When the step along [001] on the (110) surface of W (Im-3m) (unreconstructed, one layer high) is calculated with RPBE on rescaled PBEsol geometries (remark: the same calculation in r2SCAN+rVV10 missed its lab check), the step energy per unit length normalized to that of the step along [1-11] is 1.49 and the formation energy per unit step length extrapolated to the non-interacting step limit from terrace widths between 4.5 and 13.4 Å is 272.3 meV/Å.
When the step along [001] on the (110) surface of Cu (Fm-3m) (unreconstructed, one layer high) is calculated with PBEsol (remark: the same calculation in r2SCAN+rVV10 missed its lab check; not converged with the slab's thickness or the k-mesh; sensitive to numerical error, as the lowest step costs so little), the step energy per unit length normalized to that of the step along [1-10] is 26.64.